DFT results

Compound, Symmetry, Functional, Elastic shear modulus [GPa], Young's modulus (Y) [GPa]
tetragonal InCl, "P4/nmm, No. 129", r2SCAN+rVV10, 5, 15
tetragonal TiThYKO6, "P4/nmm, No. 129", r2SCAN+rVV10, 60, 157
trigonal Pt2IrNi3, "P3m1, No. 156", r2SCAN meta-GGA, 104, 273
monoclinic MoTaB2, "P21/m, No. 11", r2SCAN meta-GGA, 212, 517